DFT results

Crystal  Symmetry  Functional  net spin moment [μB per atom]
MoCo4  C2/m  r2SCAN+rVV10  1.1